Computed values

Q: What does optB88-vdW//r²SCAN+rVV10 give for (2,4-dimethylpentadienyl)(ethylcyclopentadienyl)ruthenium adsorbed on a full inhibitor layer of acetic acid (bound by AcOH → C2H3O2* + ½ H2; 5.6 per nm²), less one molecule per cell, on clean TiN(100) surface (1.78 nm² supercell) (remark: not checked against measurements)?
A: The molecular ΔE_ads (negative for binding) is -1.45 eV.

Task: estimate the rev-vdW-DF2//r²SCAN+rVV10 result for (1,3-cyclohexadiene)(p-cymene)ruthenium adsorbed on a full inhibitor layer of acetylacetone (enol) (bound by Hacac + NH2* → C5H7O2* + NH3; 3.4 per nm²) on NH2/NH-terminated amorphous Si3N4 (4.3 NH2/nm², 4.3 NH/nm²) (1.16 nm² supercell) (remark: not checked against measurements; one patch of a glass that a learned potential made; the slab has a lower form).
Answer: molecular ΔE_ads (negative for binding) -0.76 eV

Task: estimate the rev-vdW-DF2//r²SCAN+rVV10 result for butanethiol adsorbed on clean (100) surface of copper (1.01 nm² supercell) (remark: this method missed its lab check on desorption).
Answer: molecular ΔE_ads (negative for binding) -0.99 eV

Task: estimate the r²SCAN+rVV10 result for H2 adsorbed on a full inhibitor layer of hexamethyldisilazane (bound by SiMe3(NHSiMe3) + H* → SiC3H9* + SiC3H11N; 2.8 per nm²) on amorphous SiO2 with 4.1 OH/nm² (1.45 nm² supercell) (remark: this method missed its lab check on layers' densities and losses; one patch of a glass that a learned potential made; the slab has a lower form).
Answer: molecular ΔE_ads (negative for binding) -0.03 eV

Task: estimate the r²SCAN+rVV10 result for HfI4 adsorbed on a full inhibitor layer of aniline (bound by aniline + OH* → C6H6N* + H2O; 4.2 per nm²) on amorphous HfO2 with 6.7 OH per nm² (1.19 nm² cell) (remark: not checked against measurements; one patch of a glass that a learned potential made).
Answer: molecular ΔE_ads (negative for binding) -0.58 eV

Q: What does rev-vdW-DF2//r²SCAN+rVV10 give for tricarbonyl(2,3-dimethylbutadiene)ruthenium adsorbed on bare Mo(110) (1.12 nm² cell) (remark: this method missed its lab check on desorption)?
A: The molecular ΔE_ads (negative for binding) is -5.07 eV.

Task: estimate the optB88-vdW//r²SCAN+rVV10 result for Mo(CO)6 adsorbed on silicon (100)-(2×1) surface in which every dimer carries one OH group and one hydrogen atom (OH always on the same side of the row) (1.18 nm² supercell) (remark: not checked against measurements).
Answer: molecular ΔE_ads (negative for binding) -0.61 eV

Task: estimate the rev-vdW-DF2//r²SCAN+rVV10 result for dicarbonyl(methylcyclopentadienyl)(nitrosyl)molybdenum adsorbed on a full inhibitor layer of butanethiol (bound by BuSH → C4H9* + S* + ½ H2; 2.7 per nm²) on clean (110) surface of tungsten (1.48 nm² supercell) (remark: not checked against measurements).
Answer: molecular ΔE_ads (negative for binding) -0.69 eV

Task: estimate the RPBE//r²SCAN+rVV10 result for acetylacetone (enol) adsorbed on disordered RuO2 layer on Ru(0001), with 3.8 OH per nm² (a model of ruthenium's native oxide) (1.57 nm² cell) (remark: not checked against measurements; its electronic state is in doubt; one patch of a glass that a learned potential made).
Answer: molecular ΔE_ads (negative for binding) 0.66 eV

Task: estimate the rev-vdW-DF2//r²SCAN+rVV10 result for RuO4 adsorbed on pristine NiSi(010) in the Pnma setting, where b is the smallest lattice parameter (1.13 nm² supercell) (remark: not checked against measurements; its electronic state is in doubt; the adsorbed molecule has a nearly broken bond; the slab has a lower form).
Answer: molecular ΔE_ads (negative for binding) -6.73 eV

Task: estimate the optB88-vdW//r²SCAN+rVV10 result for tetrakis(tert-butoxo)hafnium adsorbed on clean (111) surface of platinum (1.67 nm² supercell) (remark: not checked against measurements; its electronic state is in doubt).
Answer: molecular ΔE_ads (negative for binding) -2.30 eV

Task: estimate the r²SCAN+rVV10 result for trimethylgallium adsorbed on a full inhibitor layer of (dimethylamino)trimethylsilane (bound by SiMe3(NMe2) + H* → SiC3H9* + C2H7N; 2.7 per nm²) on amorphous Al2O3 with 7.2 OH/nm² (1.11 nm² supercell) (remark: not checked against measurements; one patch of a glass that a learned potential made; the slab has a lower form).
Answer: molecular ΔE_ads (negative for binding) -0.61 eV

Task: estimate the optB88-vdW//r²SCAN+rVV10 result for bis(ethylcyclopentadienyl)ruthenium adsorbed on a full inhibitor layer of butanoic acid (bound by nPrCOOH → C4H7O2* + ½ H2; 6.3 per nm²) on clean (0001) surface of ruthenium (1.57 nm² supercell) (remark: not checked against measurements).
Answer: molecular ΔE_ads (negative for binding) -0.74 eV

Task: estimate the rev-vdW-DF2//r²SCAN+rVV10 result for MoOCl4 adsorbed on amorphous Ta2O5 with 4.7 OH per nm² (1.27 nm² cell) (remark: not checked against measurements; includes a surface proton's move; one patch of a glass that a learned potential made; the slab has a lower form).
Answer: molecular ΔE_ads (negative for binding) -1.46 eV

Q: What does r²SCAN+rVV10 give for butanethiol adsorbed on Si0.5Ge0.5(100), with OH on each dimer's Si and H on its Ge, on alternate sides of the row (1.22 nm² supercell) (remark: not checked against measurements; one random arrangement of the alloy)?
A: The molecular ΔE_ads (negative for binding) is -0.68 eV.

Task: estimate the HSE06-D3(BJ)//r²SCAN+rVV10 result for tetrakis(dimethylamido)hafnium adsorbed on a full inhibitor layer of butylphosphonic acid (bound by BuPO3H2 + OH* → PC4H10O3* + H2O; 4.5 per nm²), less one molecule per cell, on hydroxylated m-ZrO2(-111) surface (4.5 bridging OH/nm²) (1.33 nm² supercell) (remark: not checked against measurements; the reference layer relaxed to a lower form).
Answer: molecular ΔE_ads (negative for binding) -0.90 eV